First-principles data

r2SCAN on HSE06 geometries predicts that magnesium on the zirconium site adjacent to an interstitial hydrogen atom (Mg_Zr–H_i) in baddeleyite (ZrO2) (charge 0, spin 1/2, about C1 symmetry, nucleus: O with 3 Zr at 2.08 to 2.17 Å and 1 O at 2.35 Å, 2.35 Å from the atom with the most spin) (remark: this charge is never the stable one; in a test radical the isotropic part was over 25% off the all-electron value) has an isotropic ¹⁷O hyperfine coupling a of -49.7 MHz and an axial ¹⁷O hyperfine coupling b (A∥ = a + 2b) of -39.5 MHz.